DFT results

When Hf6RhAs2 (P-62m) is calculated with r²SCAN, the imaginary part of the dielectric constant due to interband transitions at 0.5 eV is 39, the imaginary part of the dielectric constant due to interband transitions at 0.75 eV is 33, the imaginary part of the dielectric constant due to interband transitions at 1 eV is 30, the imaginary part of the dielectric constant due to interband transitions at 1.25 eV is 26, the imaginary part of the dielectric constant due to interband transitions at 1.5 eV is 29 and the imaginary part of the dielectric constant due to interband transitions at 2 eV is 24.

We ran r2SCAN+rVV10 on K3PuBr7 (Cm) and found that its formation energy per atom is -1.78 eV atom⁻¹.

We ran r2SCAN+U on Li6Pu2O7 (P-1) and found that its mean Bader charge on lithium atoms is 0.89 e, its mean Bader charge on plutonium atoms is 2.36 e and its mean Bader charge on oxygen atoms is -1.44 e.

When RaPb2(CO3)2F2 (R-3m) is calculated with r2SCAN+rVV10, the energy offset between the first and second valence bands is 0.05 eV.

We ran r2SCAN shifted to the HSE06 gap on RbRhH4 (P-1) and found that its calculated onset–gap separation (E_onset − E_gap) is 0.09 eV, its energy at which direct absorption first reaches 10 per micrometre is 2.55 eV, its direct-transition absorption coefficient α(589 nm) is 0.00 per μm and its ideal PCE at 0.5 μm absorber thickness (direct transitions only) is 12.3 %.

When TiAuZnAl (Pmmm) is calculated with r²SCAN, the size of the spin moment per titanium atom with spin-orbit interaction included is 0.53 μ_B.

We ran r²SCAN on Pt2TiAl (I4/mmm) and found that its perceptual lightness L* is 74, its redness (a*) is 3, its CIELAB yellow-blue coordinate b* is -1 and its chroma C* is 3.

We ran r²SCAN on Y5Cu2Sb (I4/mcm) and found that its optical reflectivity R at 450 nm is 35 %, its optical reflectivity R at 550 nm is 46 %, its optical reflectivity R at 633 nm is 54 % and its optical reflectivity R at 650 nm is 55 %.